Crystal & experimental value & Functional & Remark & Result \\
\hline
AuZn (100) (Pm-3m) on top of PbS (100) (Fm-3m) & - & r2SCAN+rVV10 & - & shortest interfacial contact distance 2.30 Å; interface dipole 0.662 eV \\
CdF$_{2}$ (111) (Fm-3m) on top of Na$_{3}$PaF$_{8}$ (112) (I4/mmm) & - & r2SCAN+rVV10 & - & work of interfacial separation 0.888 J/m²; shortest interfacial contact distance 2.23 Å; interface dipole -0.443 eV \\
monolayer GaTe contacted by WSi$_{2}$ (110) & - & r2SCAN+rVV10 with HSE06 band edges & this method failed a lab check: a barrier's change between two contacts, against spectra & Schottky barrier Φ$_{n}$ 0.459 eV; Schottky barrier Φ$_{p}$ 1.66 eV \\
SrSe (100) (Fm-3m) on top of BaMg$_{2}$Bi$_{2}$ (0001) (P-3m1) & - & r2SCAN+rVV10 & - & work of interfacial separation 0.710 J/m²; shortest interfacial contact distance 2.70 Å; interface dipole -0.876 eV \\
VB$_{2}$ (10-12) (P6/mmm) on top of Ca$_{4}$As$_{2}$O (001) (I4/mmm) & - & r2SCAN+rVV10 & - & shortest interfacial contact distance 2.46 Å; interface dipole 1.16 eV \\
β-gallia-structured Ga$_{2}$O$_{3}$ (100) covered by Cu (001) & Cu on Ga2O3 (β): Schottky barrier for electrons 1.32 eV (film, 1.6e+18 carriers per cm³, n-type, sputtered contact on PLD epilayer, ideality factor 1.03, I-V) & r2SCAN+rVV10 with HSE06 band edges & - & Schottky barrier Φ$_{n}$ 0.478 eV \\
Pt(001) on TiO2(101) (anatase structure) & Pt on TiO2 (rutile): Schottky barrier for electrons 0.5 eV (n-type, in air) & r2SCAN+rVV10 with HSE06 band edges & - & Schottky barrier Φ$_{n}$ 0.591 eV \\
Fm-3m NbN(100) on R-3m NaScO2(10-14) & - & r2SCAN+rVV10 & - & shortest interfacial contact distance 2.12 Å; interface dipole 1.48 eV \\